Simulation summary

Task: estimate the SCAN+rVV10 result for ZrSe2 (R-3m).
Answer: volume 26 Å³/atom